{"formula": "La3CoAl3Si2", "sg": "P-62m", "case": "(10-10) surface, 6.1 Å film", "xc": "GGA-PBEsol", "DOS within ~0.2 eV of E_F [states/eV per atom]": 0.951}
{"formula": "tetragonal Ag4 Cu4 Rh1", "sg": "#139", "xc": "GGA-PBEsol", "atomic volume [Å³/atom]": 14.0}
{"formula": "tetragonal Co4 Ga1 Mn3(100) slab", "sg": "#139", "case": "6.0 Å slab", "xc": "HSE", "remark": "doubtful: it includes the strain energy of another functional's geometry", "surface formation energy [J m⁻²]": 1.31}
{"formula": "hexagonal Ca1 La1 Pt4 Sn2", "sg": "#187", "case": "Sb dopant on a Sn site, sublattice concentration 1/8", "xc": "r²SCAN", "substitution energy E_sub [eV]": 0.07}
{"formula": "Ta2VN3", "sg": "P-6m2", "case": "neutral B interstitial, 24-atom cell", "xc": "mBEEF", "DOS within ~0.4 eV of E_F [states/eV per atom]": 0.317}
{"formula": "wolframite-type MgWO4", "sg": "#13", "case": "In dopant on a W site, sublattice concentration 1/4", "xc": "HSE", "calculated widest DOS gap near the Fermi level E_F [eV]": 2.166, "calculated energy separation between the highest filled and lowest empty states [eV]": 0.518, "total magnetization of the cell [Bohr magnetons]": 3, "max. atomic spin moment m_s [Bohr magnetons]": 0.829, "lab value": "undoped MgWO4 (wolframite, P2/c): band gap 4.06 eV (direct, optical absorption)"}
{"formula": "rhombohedral Co2 Ni2 Pt1", "sg": "#166", "xc": "r²SCAN", "a-axis length [Å]": 2.580, "lattice constant c [Å]": 30.97, "mass density [g/cm^3]": 12.01, "mean distance to the closest neighbouring atom [Å]": 2.479, "shortest interatomic distance [Å]": 2.454}
{"formula": "trigonal As1 In2 P1", "sg": "#156", "case": "Sb dopant on a P site (site 3 of 4), sublattice concentration 1/12", "xc": "GGA-PBEsol", "calculated energy separation between the highest filled and lowest empty states [eV]": 0.000}
{"formula": "tetragonal Al1 Mo1(100) slab", "sg": "#129", "case": "8.0 Å slab", "xc": "GGA-PBEsol", "DOS within ~0.2 eV of E_F [states/eV per atom]": 0.887}
{"formula": "TaNb2Ge2", "sg": "P4/mbm", "case": "(100) surface, 3.4 Å film", "xc": "GGA-PBEsol", "calculated bandgap energy [eV]": 0.00}
{"formula": "hexagonal H6 Hf1 K2", "sg": "#189", "xc": "GGA-PBEsol", "B_0 [GPa]": 40}
{"formula": "Fe4GaAl5", "sg": "P4/mmm", "xc": "GGA-PBEsol", "polycrystalline transverse sound velocity [km/s]": 3.853, "Θ_D (elastic) [K]": 553.3}